When an O atom (bonded to 3 In and 1 Zn; 2.87 Å from the defect) at interstitial H (charge +1; as a hydroxyl; nearest metals Zn at 2.4 Å, Zn at 2.4 Å, In at 2.5 Å, Ga at 2.6 Å and Ga at 2.9 Å) in a-InGaZnO4 cooled at a rate of 3 × 10¹² K/s is calculated with r²SCAN (remark: such values missed their lab check; a learned potential made the glass; includes a lasting rearrangement of the glass), the quadrupole coupling C_Q of ¹⁷O is 0.95 MHz and the field-gradient asymmetry η is 0.70.